Formula	Space group	System	Functional	Remark	Result
free-standing Janus MoSSe ML (2H) containing F at one S site	-	-	DFT-HSE06	not checked against measurements	E_f (q = 0) relative to F2 gas and α-S -0.24 eV
InGaZnO4	P2/m, No. 10	Sn_In-W_In complex, with its cations ordered, on the In site with 6 O neighbours at a mean 2.19 Å and the In site with 6 O neighbours at a mean 2.19 Å, net spin 1 μB at charge +3 and 2 μB at charge +2, in a metastable form at charge +2	DFT-r2SCAN	the pair isn't bound at some charges	offset ΔQ of the potential energy curve minima for charge states +3 and +2 1.83 amu^½ Å; maximum ionic displacement between the +3 and +2 charge states 0.13 Å
sulfur-doped GaSb (F-43m) with a dopant concentration of 5.5×10²⁰ atoms/cm³ (3.12% of the antimony replaced)	-	periodic array of neutral dopants, at the undoped r2SCAN+rVV10 lattice, no spin-orbit coupling	DFT-r2SCAN	the same calculation in HSE06 missed its lab check	calculated bandgap shift upon doping, measured between the host-like band edges -0.088 eV
ordered Ga0.125Al0.875N	Cm, #8	substitutional Bi impurity at the Al site, an ordered alloy, on the 4b site with 4 N neighbours at a mean 1.89 Å	DFT-HSE06	-	highest stable charge state 2 e; minimum stable charge state -2 e